[harmonic transition-state theory on r²SCAN+rVV10//rev-vdW-DF2] reaction Rh(C2H4)2(Cp)* → Rh(cyclo[CCHCHCHCH])(C2H4)2* + H* on Rh(111) precovered with 10.2 O per nm², periodic surface cell of 1.57 square nanometres (remark: the same calculation in rev-vdW-DF2 missed its lab check on clean surfaces' barriers; any barrier to entering the layer is left out; the slab's lower magnetic state isn't used; may be too fast, as any rise to the separated fragments isn't counted): log10 of the reactive sticking coefficient at 300 °C, neglecting site blocking by the layer = 0.0
[harmonic transition-state theory on RPBE//rev-vdW-DF2] the reaction Ru(EtCp)(dmpd)* → Ru(EtCp)* + dmpd* on Ru(0001) precovered with 1.3 (EtCp) per nm², 1.59 nm² cell, dmpd: 2,4-dimethylpentadienyl (remark: only an estimate, as no saddle converged; may be too fast, as any rise to the separated fragments isn't counted): log10 of the reactive sticking coefficient at 300 °C, neglecting site blocking by the layer = -34.1
[harmonic transition-state theory on RPBE//rev-vdW-DF2] elementary step MoCl5* → MoCl4* + Cl* on NH-covered Mo(110) with 5.3 preadsorbed NH per nm², periodic surface cell of 1.12 square nanometres (remark: the layer rearranges into a higher form than its reference, and a lower one may exist; may be too fast, as any rise to the separated fragments isn't counted; further bonds break past the saddle): log10 of the reactive sticking coefficient at 300 °C, neglecting site blocking by the layer = 0.0